Computed values

With ωB97M-V/SMD//B3LYP-D4, we obtain for the NH3-promoted aqueous-phase hydrolysis of the Ge-Si linkage in the GeH(OH)2-SiH3 cluster representing SiGe (3 extra explicit H2O, [etchant] = 1 M, associative pathway) (remark: this method missed its lab check) a ΔG of the reactant complex vs. separated reactants (25 °C) of 15.8 kJ mol⁻¹, a Gibbs free energy of the first intermediate (adduct) relative to the separated reactants at 25 °C of 52.6 kJ mol⁻¹, a Gibbs free energy of TS2 (Ge–Si bond cleavage) relative to the separated reactants at 25 °C of 119.6 kJ mol⁻¹, a G_rel of intermediate 2 after bond scission and attachment of a new group to the center (25 °C, reference: separated reactants) of 106.7 kJ mol⁻¹, a ΔG‡ for H transfer via TS3 measured from the separated reactants at 25 °C of 117.8 kJ mol⁻¹ and a product-complex free energy at 25 °C, referenced to the free reactants of -7.4 kJ mol⁻¹.